Computed values

r2SCAN on HSE06 geometries run on bixbyite In2O3 (space group Ia-3), substitutional Ca on the In site (CaIn), charge 0, spin 1/2, on the In site with 6 O at a mean 2.18 Å, about C1 symmetry, nucleus: Ca with 6 O at 2.27 to 2.42 Å, part of the defect, 2.42 Å from the atom with the most spin (remark: a lower, rearranged state exists; the isotropic part lacks core polarization) finished: isotropic ⁴³Ca hyperfine coupling a = 2.09 MHz, axial ⁴³Ca hyperfine coupling b (A∥ = a + 2b) = -0.18 MHz